Calculated properties

formula, symmetry, method, reflectance at 450 nm [%], reflectance at 550 nm [%], reflectance at 633 nm [%], reflectance at 650 nm [%]
ZrPdSb, Pnma, r²SCAN, 47, 47, 47, 47
CoCuSb2, #164, r²SCAN, 49, 53, 59, 60
ZrTi6Mo2, #164, r²SCAN, 51, 52, 57, 59
SrPt2AlSi, P4/nmm, r²SCAN, 49, 58, 68, 69
Zr3N2S, #194, r²SCAN, 67, 75, 73, 72
La2YPt2, #127, r²SCAN, 43, 47, 58, 59
Fe3Sn, #59, r²SCAN, 49, 50, 54, 55
Hf6AlN, R-3, r²SCAN, 45, 51, 54, 54
LaNiGa11, #12, r²SCAN, 74, 74, 76, 76
GdZnAl, #194, r²SCAN, 41, 48, 50, 50
LaRu2CP, #63, r²SCAN, 49, 48, 47, 47
SrY5Se6, #12, r2SCAN+rVV10, 7, 44, 72, 75
Mg8Pt2Au, #12, r²SCAN, 71, 74, 74, 74
Y6Au2Al, #71, r²SCAN, 49, 54, 57, 58
D022 VPd3, -, r²SCAN, 64, 59, 61, 62
FrTlH, #166, r2SCAN+rVV10, 39, 36, 37, 39
LaY2Ir9, #166, r²SCAN, 59, 65, 67, 68
Zn11Sn, #141, r²SCAN, 84, 84, 83, 83
Ti2AgZn, #123, r²SCAN, 53, 51, 50, 50
PtAu15, #187, r²SCAN, 51, 57, 68, 72
Hf2In2C, #166, r²SCAN, 52, 54, 56, 56
Ba3Cu2Zn, #123, r²SCAN, 54, 37, 33, 37
YMg2AgAu4, #166, r²SCAN, 57, 64, 73, 74
ScHfAu2Ga2, P-6m2, r²SCAN, 44, 52, 55, 55